formula, symmetry, functional, electron density of states mass [m_e], effective density of conduction states at 300 K [per cm³], distance to the next conduction band of its spin [eV], distance to the conduction bottom of the other spin [eV], hole mass [m_e], hole density of states mass [m_e]
Ba3UHf2O9, No. 164, r2SCAN+U, 0.91, 2.2e+19, 0.00, 0.14, 5.1, 3.4